Simulation summary

We ran RPBE-D3//r²SCAN+rVV10 on acetic acid adsorbed on β-Si3N4(0001) with 6.0 F and 6.0 NH per nm² (coverage 0.67 per nm², intact) (remark: not checked against measurements) and found that its adsorption energy, negative when adsorption is favourable is -0.56 eV.